Simulation summary

Mo4SSe7 (P3m1); PBE+D3(BJ); electron effective mass 0.59 m_e
MgZn3O4 (Pmm2); LAK; electron effective mass 0.26 m_e
Pb2SbBr (P3m1); r²SCAN; electron effective mass 0.40 m_e
sodium zinc fluoride (Pnma), biaxial ε∥ = +1.5%, (001) plane; PBE; electron effective mass 0.50 m_e